r2SCAN run on Mg14YSn (P-6m2), neutral Sn-on-Mg antisite (next to 12 Mg), 32-atom cell finished: electronic DOS in a window of about ±0.4 eV centered on the Fermi energy = 0.482 states/eV per atom
r2SCAN-L run on TiRh3 (Pm-3m), Ag substituting for Rh, 1 in 24 finished: electronic DOS in a window of about ±0.4 eV centered on the Fermi energy = 0.871 states/eV per atom
PBEsol run on hexagonal SrPd2Ga (P6_3/mmc, hexagonal) finished: electronic DOS in a window of about ±0.4 eV centered on the Fermi energy = 0.457 states/eV per atom
HSE06 run on monoclinic TaNbCo2Cu2 (Cm, monoclinic), neutral antisite Co on the Nb sublattice (next to 3 Co, 9 Cu, 1 Nb and 3 Ta), supercell of 36 atoms finished: electronic DOS in a window of about ±0.4 eV centered on the Fermi energy = 0.646 states/eV per atom
r2SCAN run on rhombohedral Pt3Ag3Te8 (R-3m, rhombohedral), neutral antisite Ag on the Te sublattice (next to 1 Ag and 3 Pt), supercell of 28 atoms finished: electronic DOS in a window of about ±0.4 eV centered on the Fermi energy = 0.521 states/eV per atom
HSE03 run on Sc6AsP2Sb3 (C2/m) finished: electronic DOS in a window of about ±0.4 eV centered on the Fermi energy = 0.161 states/eV per atom
r2SCAN run on orthorhombic Ti6Mo2Al3Co (Cmmm, orthorhombic) finished: electronic DOS in a window of about ±0.4 eV centered on the Fermi energy = 0.588 states/eV per atom, spin polarization around the Fermi energy = 17.27 %, largest local spin magnetic moment μ_spin = 1.462 μ_B, ΔE_mix vs. Cmmm Ti3MoAl2 and Cmmm Ti3MoCo2 = 7.152 meV atom⁻¹
r2SCAN run on Ta2W3S8Se2 (P1), V substituting for Ta (site 2 of 2), 1 in 4 finished: electronic DOS in a window of about ±0.4 eV centered on the Fermi energy = 0.240 states/eV per atom
TM run on monoclinic Hf2ZrAgN (P2/m, monoclinic) finished: electronic DOS in a window of about ±0.4 eV centered on the Fermi energy = 0.531 states/eV per atom
HSE06 run on orthorhombic PtAg4Cu3 (Pmmm, orthorhombic) finished: electronic DOS in a window of about ±0.4 eV centered on the Fermi energy = 0.205 states/eV per atom
MS-PBEl run on Ca8BiSb5 (I-4), neutral Ca interstitial, 28-atom cell finished: electronic DOS in a window of about ±0.4 eV centered on the Fermi energy = 0.427 states/eV per atom
HSE06 run on tetragonal Mg9In4 (I4/m, tetragonal), neutral In-site vacancy, supercell of 39 atoms finished: electronic DOS in a window of about ±0.4 eV centered on the Fermi energy = 0.352 states/eV per atom
PBEsol run on tetragonal CaIr2Sn2 (P4/nmm, tetragonal), neutral antisite Sn on the Ir sublattice (5-fold site), supercell of 30 atoms finished: electronic DOS in a window of about ±0.4 eV centered on the Fermi energy = 0.402 states/eV per atom
HSE06 run on hexagonal ScMn6GaGe5 (P-6m2, hexagonal) finished: electronic DOS in a window of about ±0.4 eV centered on the Fermi energy = 0.363 states/eV per atom, spin polarization around the Fermi energy = -36.98 %, largest local spin magnetic moment μ_spin = 3.691 μ_B
r2SCAN+SOC run on tetragonal V3W (P4/mmm, tetragonal), Nb at the W position, 1 of 8 replaced finished: electronic DOS in a window of about ±0.4 eV centered on the Fermi energy = 1.334 states/eV per atom
HSE06 run on Sr3ZnN (Pm-3m) finished: electronic DOS in a window of about ±0.4 eV centered on the Fermi energy = 0.568 states/eV per atom
r2SCAN run on orthorhombic Ti3Rh2NiGaAl2 (Amm2, orthorhombic) finished: electronic DOS in a window of about ±0.4 eV centered on the Fermi energy = 0.470 states/eV per atom
r2SCAN run on CrTi3C2N2 (P4mm), P substituting for C (next to 1 Cr and 5 Ti), 1 in 8 finished: electronic DOS in a window of about ±0.4 eV centered on the Fermi energy = 0.276 states/eV per atom, spin polarization around the Fermi energy = -1.50 %, total magnetization of the cell = 0.158 μ_B, largest local spin magnetic moment μ_spin = 2.565 μ_B
r2SCAN run on orthorhombic LiLaGe2 (Pnma, orthorhombic), neutral Li-site vacancy, supercell of 32 atoms finished: electronic DOS in a window of about ±0.4 eV centered on the Fermi energy = 0.248 states/eV per atom
HISS run on Ta4Cr3 (Cmmm) finished: electronic DOS in a window of about ±0.4 eV centered on the Fermi energy = 0.520 states/eV per atom
SCAN run on orthorhombic Ti3Nb13 (Amm2, orthorhombic) finished: electronic DOS in a window of about ±0.4 eV centered on the Fermi energy = 1.461 states/eV per atom
r2SCAN+rVV10 run on Zr3AlC2 MAX phase (P63/mmc), Cr substituting for Al, 1 in 6 finished: electronic DOS in a window of about ±0.4 eV centered on the Fermi energy = 0.325 states/eV per atom, spin polarization around the Fermi energy = -6.80 %, total magnetization of the cell = 4.718 μ_B, largest local spin magnetic moment μ_spin = 4.203 μ_B
rev-vdW-DF2 run on orthorhombic Ca5Sn2Sb (Fmmm, orthorhombic) finished: electronic DOS in a window of about ±0.4 eV centered on the Fermi energy = 0.343 states/eV per atom
LDA run on tetragonal TaIr (P4/mmm, tetragonal), Nb at the Ta position, x_Nb = 12.5% finished: electronic DOS in a window of about ±0.4 eV centered on the Fermi energy = 0.661 states/eV per atom